Calculations on monoclinic Ge2 Pb1 Si1 Sn4 (space group Pm) with PET-OMAD-S (machine-learned potential) yield an energy of mixing from Sn2GeSi and Sn2GePb in the P3m1 structure of -4.579 meV/atom.